First-principles data

| formula | system | method | remark | result |
|---|---|---|---|---|
| dissociation of adsorbed HCOOH into adsorbed COOH and H on Ru(101̄5) at an EtCp precoverage of 1.8 nm⁻² | slab area 1.69 × 10⁻¹⁴ cm² per cell | harmonic transition-state theory on r2SCAN+rVV10//rev-vdW-DF2 | the same calculation in rev-vdW-DF2 missed its lab check on clean surfaces' barriers; an adsorbed state may be short-lived; the saddle is mainly another motion than the bond's breaking | lg(k_fwd/s⁻¹) at 200 °C 11.7; lg(k_fwd/s⁻¹) at 300 °C 11.9; lg(k_fwd/s⁻¹) at 400 °C 12.1 |
| surface reaction CH₂CH(CH₂)O_ads → CH₂CHCH₂_ads + O_ads on single-crystal Rh(100) | - | harmonic transition-state theory on rev-vdW-DF2 | this method missed its lab check on barriers | lg(k_fwd/s⁻¹) at 200 °C 7.4; lg(k_fwd/s⁻¹) at 300 °C 8.5; lg(k_fwd/s⁻¹) at 400 °C 9.3; log10 kb (s⁻¹ per site, unit coverages) at 300 °C 0.9 |
| acac loss from adsorbed Ir(C₂H₄)₂(acac), giving Ir(C₂H₄)₂* + acac*, on Ir(100) | acac: acetylacetonate | harmonic transition-state theory on r2SCAN+rVV10//rev-vdW-DF2 | the same calculation in rev-vdW-DF2 missed its lab check on barriers; it probably has a faster way to split; DFT didn't follow the whole path | lg(k_fwd/s⁻¹) at 200 °C 10.7; lg(k_fwd/s⁻¹) at 300 °C 11.2; lg(k_fwd/s⁻¹) at 400 °C 11.5; log₁₀ of the surface reaction probability per collision from the gas phase at 300 °C 0.0 |
| HCOOH* → HCOO* + H* on Mo(321) precovered with 9.0 CO/nm² | slab area 1.11 × 10⁻¹⁴ cm² per cell | harmonic transition-state theory on RPBE//rev-vdW-DF2 | the surface itself rearranges; the layer has a lower arrangement that the search missed; the search may have missed a lower arrangement of the layer | lg(k_fwd/s⁻¹) at 200 °C 3.1; lg(k_fwd/s⁻¹) at 300 °C 4.9; lg(k_fwd/s⁻¹) at 400 °C 6.1 |
| the reaction Si3H8* + F* → SiH3SiH2SiH2* + HF* on Si-terminated hexagonal MoSi2(10-11) | - | harmonic transition-state theory on r2SCAN+rVV10//rev-vdW-DF2 | the same calculation in rev-vdW-DF2 missed its lab check on barriers; the surface itself rearranges | lg(kf/s⁻¹) at 200 °C, site-normalised, unit coverages -3.7; lg(kf/s⁻¹) at 300 °C, site-normalised, unit coverages -0.9; lg(kf/s⁻¹) at 400 °C, site-normalised, unit coverages 1.0 |
| CH₃NCH₂* → CH₃NCH* + H* step on a θ-CuAl₂(101) slab with mixed Al/Cu termination | - | harmonic transition-state theory on optB88-vdW//rev-vdW-DF2 | the same calculation in rev-vdW-DF2 missed its lab check on barriers | lg(k_fwd/s⁻¹) at 200 °C 3.3; lg(k_fwd/s⁻¹) at 300 °C 5.2; lg(k_fwd/s⁻¹) at 400 °C 6.6; log10 kb (s⁻¹ per site, unit coverages) at 300 °C 6.4; log₁₀ of the surface reaction probability per collision from the gas phase at 300 °C 0.0 |
| reaction ZrHCpCl2* → ZrCpCl2* + H* on Al-terminated D023-ZrAl3(110) | - | harmonic transition-state theory on optB88-vdW//rev-vdW-DF2 | the same calculation in rev-vdW-DF2 missed its lab check on barriers | lg(k_fwd/s⁻¹) at 200 °C 8.8; lg(k_fwd/s⁻¹) at 300 °C 9.6; lg(k_fwd/s⁻¹) at 400 °C 10.2; log10 kb (s⁻¹ per site, unit coverages) at 300 °C 10.7 |